ZnSiAsP (space group I212121, #24) by r2SCAN+rVV10 → volume per atom 20.0 Å3/atom
Y3ZnIn2 (space group P4/mmm, #123) by PBEsol → bulk modulus B0 66 GPa
InAsTe (space group Pnma, #62) by r2SCAN+rVV10 → density 5.81 g cm⁻³, E_hull (compound itself excluded from the hull) 69 meV per atom, energy of cohesion 2.98 eV per atom; vs experiment: InAsTe (cubic): density = 6.1 g/cm³ (calculated from lattice parameter, X-ray diffraction)
Hf3Pt4Sb4 (space group P-43m) by r2SCAN → ΔHf -0.93 eV per atom
NaHoCl4 (space group P-1, #2) by HSE06 (remark: 4f levels left out) → computed band-gap energy 5.94 eV
Mg3BN3 (space group P4/mmm, #123), (110)-oriented surface by r2SCAN → surface energy 0.82 J/m²
ZnSe2 (space group P-421m, #113) by r2SCAN+rVV10 → shear modulus of elasticity 19 GPa, tensile modulus 46 GPa
A-type Sc2O3 by AFQMC on cohesion (against r2SCAN) → change in cohesive energy on going from DFT to auxiliary-field QMC -0.08 eV per atom
Ba3Sc2O5Cl2 (space group I4/mmm, #139) by r2SCAN → shear modulus of elasticity 41 GPa, tensile modulus 104 GPa
Ru7Rh (space group P-6m2) by r2SCAN → volume per atom 13.5 Å3/atom
Mn3OF5 (space group C2/m, #12) by r2SCAN+U → max. atomic moment 4.25 μB, saturation magnetic polarisation Js 0.00 T, energy by which FM order is favored over the best competing order -13 meV per magnetic atom
Ca3Pd6Bi5 (space group Immm) by ab initio molecular dynamics (r2SCAN, at a learned potential's melting point) → mean atomic volume of the crystal at the computed melting point from first-principles molecular dynamics 23.90 Å3/atom
κ-Co3AlC (space group Pm-3m) by r2SCAN → volume per atom 10.3 Å3/atom
LaPdCuSi2 (space group I-4m2, #119) by r2SCAN → bulk modulus B0 121 GPa
LaPdAl3 (space group I4mm, #107) by r2SCAN → bulk modulus B0 90 GPa
Ti2Sn (space group P63/mmc, #194), (0001)-oriented surface by r2SCAN → surface energy 1.63 J/m²